Calculated properties

formula & space group & system & functional & remark & result \\
\hline
NiCu₅ & P4/mmm, no. 123 & -0.5% uniaxial strain along [100] & DFT (PBEsol) & - & c-axis lattice parameter 10.66 Å; mass density 9.353 g/cm³; average nearest-neighbor distance ⟨d_NN⟩ 2.487 Å; minimum first-shell distance around Ni 2.475 Å; longest Ni–X distance (X = first-shell neighbor) 2.509 Å; mean strain normal to the load axis 0.165 % \\
ZrSiC₂ & P3m1, no. 156 & - & r2SCAN meta-GGA & doubtful & c-axis lattice parameter 22.45 Å \\
NaLiTaNbO₆ & R3, no. 146 & +1.5% biaxial strain in the (11-20) plane & DFT (PBE) & - & c-axis lattice parameter 14.16 Å; mass density 5.526 g/cm³; average nearest-neighbor distance ⟨d_NN⟩ 1.970 Å; minimum first-shell distance around Li 2.131 Å; longest Li–X distance (X = first-shell neighbor) 2.467 Å; out-of-plane strain normal to (112̄0) -0.736 % \\
PdInSn₂ & P3̄m1, no. 164 & +2.4% biaxial strain in the (10-10) plane & DFT (PBEsol) & - & c-axis lattice parameter 5.552 Å; mass density 7.939 g/cm³; average nearest-neighbor distance ⟨d_NN⟩ 2.763 Å; minimum first-shell distance around Pd 2.759 Å; longest Pd–X distance (X = first-shell neighbor) 2.793 Å; out-of-plane strain normal to (101̄0) -2.689 % \\